Computed values

BaPt2Zn2 [I4/mmm], at 3 GPa by SG4 => calculated band-gap energy 0.00 eV
diniobium carbide [P3̄m1], +2.4% biaxial strain in the (10-10) plane by MS-B86bl => atomic volume 14.4 Å³/atom
InGa3Sb4 [Pmm2] by PBEsol => bulk elastic modulus 49 GPa
Ta2CrFe [Fm-3m], +3% biaxial strain in the (001) plane by LDA => calculated band-gap energy 0.00 eV